{"compound": "cubic PtSTe", "space_group": "F4̄3m, cubic", "method": "PET-OMAD-S (machine-learned potential)", "isotropic shear modulus μ (Hill approximation) [GPa]": 22.18, "Young's modulus E in the Hill approximation [GPa]": 58.88, "elastic stiffness coefficient c11 [GPa]": 79.84, "elastic stiffness coefficient c12 [GPa]": 45.34, "elastic stiffness coefficient c44 [GPa]": 26.24, "VRH Poisson's ratio": 0.327}
{"compound": "Ga3Te4", "space_group": "C2/m", "method": "rMS-RPBEl", "electronic DOS in a window of about ±0.2 eV centered on the Fermi energy [states/eV per atom]": 0.241}